Computed values

CdZnSe2 (space group P-3m1), on the lattice of CdZnTe2 by optB88-vdW -> mean electron effective mass 0.15 electron masses
kappa-Al2O3 by PBE -> mean electron effective mass 0.37 electron masses
rhombohedral Mg2WGeO6 (space group R3, #146) by PBE (remark: doubtful) -> mean electron effective mass 4.42 electron masses
orthorhombic Pb2BiNbO6 (space group Amm2, #38), biaxially strained by -2% in the (010) plane by RPBE (remark: doubtful: it relaxed to a cell whose proportions differ from the given one's by over 8%) -> mean electron effective mass 0.51 electron masses